GGA-PBE predicts that SrGe₂SiS₅ (space group Cm) has an E_f of -0.6 eV atom⁻¹. r2SCAN+SOC predicts that SnSi2 (space group I-4m2) (-2.25% biaxial strain in the (001) plane) has a theoretical smallest direct gap of 0.401 eV. MEAM (force field) predicts that B2 cobalt aluminide (space group Pm-3m) (uniaxial [001] strain of +2.25%) has an E_strained − E_unstrained of 3.542 meV/atom and a uniaxial stress (tension positive) of 4.217 GPa. GGA-PBEsol predicts that NiCuIrRu (space group P4mm) has a ρ0λ within the basal plane of 6.898 10⁻¹⁶ Ω m² and a (ρλ)_c of 15.21 10⁻¹⁶ Ω m².